Calculated properties

When a shorted capacitor of wurtzite AlN (0001) between Co(0001) electrodes (8 cation planes thick, hcp Co strained to fit the film, abrupt single-domain model) is calculated with r2SCAN+rVV10 (remark: not checked against measurements; an electrode reconstructed), the out-of-plane polarization in the film's middle as a share of the bulk's is 100 %.
We ran r2SCAN+rVV10 on a parallel-plate capacitor of wurtzite-type Al0.67Sc0.33N(0001) with both Pd(111) plates grounded (8-cation-layer monodomain film, zigzag-chain ordering of the minority cation, abrupt interfaces, face-centered cubic palladium strained to match) (remark: not checked against measurements) and found that its out-of-plane polarization in the film's middle as a share of the bulk's is 98 %.